{"formula": "orthorhombic Si3 Sn1 (010)", "sg": "Fmm2", "case": "4.8-Å-thick slab passivated with hydrogen", "xc": "optB88-vdW", "CBM depth below vacuum [eV]": 3.9}
{"formula": "rhombohedral Al1 Ga1 O3", "sg": "R32", "case": "V_Al× center, pure-element reservoirs, 40-atom supercell", "xc": "SevenNet-0 (machine-learned potential)", "E_f [eV]": 11.5}
{"formula": "SrAlGe", "case": "(11-20) film, about 11 Å thick (on the ordered crystal's own axes)", "xc": "DFT (PBEsol)", "WF [eV]": 3.8}
{"formula": "B1 silver chloride (001)", "case": "5.4 Å thick film", "xc": "WC", "remark": "doubtful: it includes the strain energy of another functional's geometry", "specific surface energy [J m-2]": 0.2}
{"formula": "tetragonal Hf1 N2 Ti1", "sg": "P4/mmm", "xc": "DFT (PBEsol)", "electronic density of states near the Fermi level (within about 0.2 eV) [states/eV per atom]": 0.401, "mean magnitude of the group velocity on the Fermi surface [10⁵ m/s]": 7.480}
{"formula": "NaKCl2", "sg": "Cmcm", "xc": "DFT (PBEsol)", "average electron effective mass [m0]": 0.44}
{"formula": "Mg4SnSiO8", "sg": "F-43m", "xc": "r2SCAN meta-GGA", "calculated band-gap energy [eV]": 4.0}
{"formula": "trigonal Br1 P1 Ti1", "sg": "P3m1", "case": "isolated sheet, 5-layer-thick film", "xc": "rVV10", "remark": "doubtful: the smearing may have much effect on the result", "valence band maximum below the vacuum level [eV]": 4.4}
{"formula": "monoclinic As1 S2 Sb2", "sg": "C2/m", "case": "Sb_As× center, pure-element reservoirs, 30-atom supercell", "xc": "optB88-vdW", "remark": "doubtful: it includes the strain energy of another functional's geometry", "E_f [eV]": 0.2}
{"formula": "cubic STO", "sg": "Pm-3m", "case": "La_Sr center, sublattice concentration 1/8", "xc": "rSCAN", "remark": "doubtful", "total spin magnetic moment of the cell [μB]": 0.185, "largest local spin magnetic moment μ_spin [μB]": 0.025}
{"formula": "rhombohedral Ga1 In1 O3 (0001)", "sg": "R-3", "case": "19.1 Å thick film", "xc": "WC", "CBM depth below vacuum [eV]": 4.7}
{"formula": "tetragonal Pb2 S1 Se1", "sg": "P4/mmm", "xc": "PET-OMat-S (machine-learned potential)", "mean atomic volume [Å³ per atom]": 29}
{"formula": "wurtzite indium antimonide (11-20)", "sg": "P6_3mc", "case": "4.5 Å thick film", "xc": "MACE-MPA-0 (machine-learned potential)", "specific surface energy [J m-2]": 0.3}
{"formula": "monoclinic C1 Hf2 N1", "sg": "C2/m", "case": "O_N center (site 1 of 2), O doping level: 12.5%", "xc": "DFT (PBE)", "remark": "doubtful: the average over energy may be far from the value at the Fermi level itself, and can even change the other way", "electronic density of states near the Fermi level (within about 0.4 eV) [states/eV per atom]": 0.264}
{"formula": "CuPt-ordered InGaAs2 (11-20)", "sg": "R3m", "case": "10.6 Å thick film", "xc": "DFT (PBE)", "average nearest-neighbor distance ⟨dNN⟩ [Å]": 2.523, "film thickness measured between the outermost atomic centers [Å]": 9.186, "smallest interatomic separation [Å]": 2.462}
{"formula": "rhombohedral C2 Hf1 Si1 (11-20)", "sg": "R3m", "case": "8.2 Å thick film", "xc": "HSE06@PBE", "valence band maximum below the vacuum level [eV]": 4.2}
{"formula": "hexagonal Ag1 Co1 (11-20)", "sg": "P-6m2", "case": "6.7 Å thick film", "xc": "DFT-LDA", "remark": "doubtful: it includes the strain energy of another functional's geometry", "specific surface energy [J m-2]": 1.7}
{"formula": "rhombohedral Cl1 Lu1 P1 Y1", "sg": "R3m", "xc": "DFT (PBEsol)", "electronic density of states near the Fermi level (within about 0.2 eV) [states/eV per atom]": 0.375, "mean magnitude of the group velocity on the Fermi surface [10⁵ m/s]": 5.154}
{"formula": "alpha-zirconium monosilicide (010)", "case": "7.6 Å thick film", "xc": "DFT-LDA", "calculated band-gap energy [eV]": 0.0, "measured": "bulk ZrSi (B27, Pnma): band gap 0 eV (metallic, no gap)"}
{"formula": "GeSiO4", "sg": "P21", "case": "N substituting for O (site 1 of 4), 1 in 16", "xc": "DFT (PBE)", "total spin magnetic moment of the cell [μB]": 1, "largest local spin magnetic moment μ_spin [μB]": 0.563}
{"formula": "Mo3S4Se2", "sg": "Cm", "xc": "PBE+D3(BJ)", "length of lattice vector a [Å]": 15.32, "lattice parameter b [Å]": 3.195, "c [Å]": 7.139, "mass per unit volume [g/cm^3]": 5.881, "average nearest-neighbor distance ⟨dNN⟩ [Å]": 2.427, "angle between the a and c axes of the conventional cell [degrees]": 111.9}
{"formula": "orthorhombic Al3 As1 N2", "sg": "Imm2", "case": "As_Al× center (4-fold site), pure-element reservoirs, 30-atom supercell", "xc": "DFT (PBE)", "E_f [eV]": 2.5}
{"formula": "orthorhombic Mg2CdZnO4", "sg": "Pmm2", "case": "substitutional B on the Zn site, 1 in 4", "xc": "r2SCAN meta-GGA", "calculated widest DOS gap near the Fermi level EF [eV]": 1.592, "calculated E_LUMO − E_HOMO [eV]": 0.000}
{"formula": "orthorhombic dimolybdenum carbide (010)", "case": "9.0 Å thick film", "xc": "DFT (PBE)", "remark": "doubtful: it includes the strain energy of another functional's geometry", "specific surface energy [J m-2]": 3.1}